Simulation summary

Zn₂CaTeO₆ [R3]
functional: r²SCAN
bulk modulus B: 137 GPa

ScFeAg₂O₄ [P3̄m1]
functional: r²SCAN+U
Weiss constant θ: -89 K